Computed values

a-InGaZnO<sub>4</sub> (low density, 4.75 g/cc), O atom (bonded to 1 In and 2 Ga; 2.70 Å from the defect) at an O vacancy (charge 0; the missing O was bonded to 2 Ga and 1 Zn; nearest metals Zn at 1.3 Å, Ga at 1.6 Å, Ga at 1.7 Å, Ga at 3.5 Å and In at 3.8 Å)
functional: HSE06 on r2SCAN geometries
remark: such values missed their lab check; a learned potential made the glass
¹⁷O quadrupolar coupling constant C_Q: 5.28 MHz